According to DFT-PBEsol, a neutral zinc-on-yttrium antisite (Zn_Y) in Y₂AuZn₇ (P4̄m2) (30-atom supercell, elemental reference states) has a defect formation enthalpy ΔHf of 2.8 eV.
According to DFT-PBEsol, a zirconium-for-yttrium substitution (Zr_Y) in YSc₇ (Fm3̄m) (1 in every 4 substituted) has an electronic density of states near the Fermi level (within about 0.4 eV) of 1.720 states/eV per atom.